compound & symmetry & system & method & root-mean-square displacement of Ba along one axis at 298 K by r2SCAN [Å] \\
\hline
BaBiRb & Pnma & element: Ba & r²SCAN, harmonic & 0.154 \\